Calculated properties

crystal	space group	case	functional	remark	result
Fe6AlAsN2	I-42m	neutral Al antisite on the Fe site (Al_Fe) (13-fold site), 40 atoms per supercell	r²SCAN	-	near-Fermi-level density of states (DOS, window half-width ≈ 0.4 eV) 0.684 states/eV per atom; spin polarization around the Fermi energy -41.41 %; total magnetization of the cell 43.7 μ_B; largest atomic spin magnetic moment 2.025 μ_B
trigonal ordered InTe<sub>0.5</sub>Se<sub>0.5</sub>	P3m1, #156	nanosheet, 1 layer	r2SCAN+D3(BJ)	-	avg. NN distance r<sub>NN</sub> 2.742 Å; thickness between the outermost atoms 5.433 Å; cell parameter a 4.167 Å
BiSbSeTe2	Cm	(010) surface, 6.4 Å film	PBEsol	-	surface energy per unit area 0.47 J m⁻²
Sr3Ta2NbO9	P-3m1	-	MACE-MPA-0 (machine-learned potential)	-	volume per atom 13.5 Å3/atom
α-Ti	P63/mmc	(0001) surface, 4.6 Å film	SCAN	-	near-Fermi-level density of states (DOS, window half-width ≈ 0.2 eV) 1.991 states/eV per atom
hexagonal BeSiZr	P6<sub>3</sub>/mmc, #194	(11-20)-oriented surface, 3.7 Å film	PBEsol	-	surface energy per unit area 2.43 J m⁻²
monoclinic CoFe<sub>4</sub>	C2/m, #12	(100)-oriented surface, 3.5 Å film	r²SCAN	doubtful: it includes the strain energy of another functional's geometry	surface energy per unit area 3.35 J m⁻²
orthorhombic CoNi<sub>3</sub>Si<sub>8</sub>	Fmmm, #69	neutral silicon vacancy (V<sub>Si</sub>), 24-atom cell	PBE	-	near-Fermi-level density of states (DOS, window half-width ≈ 0.4 eV) 0.266 states/eV per atom
B<sub>2</sub>InN<sub>3</sub>	-	nanosheet	PBE+D3(BJ)	-	valence band maximum below the vacuum level 5.28 eV
tetragonal ordered Sn<sub>0.25</sub>Si<sub>0.25</sub>Ge<sub>0.5</sub>	P-4m2, #115	-	GFN1-xTB (tight binding)	-	Debye temperature derived from elastic moduli 271.8 K
rhombohedral O<sub>2</sub>PbSn	R3m, #160	-	PET-OMAD-S (machine-learned potential)	-	volume per atom 18.1 Å3/atom
trigonal selenium	-	phosphorus substitutional (P<sub>Se</sub>), 1 in 27	r2SCAN+D3(BJ)	-	cell parameter a 4.279 Å; lattice parameter c 5.021 Å; average bond length at the dopant site (2 nearest neighbors) 2.327 Å; relative change in mean atomic volume -2.133 %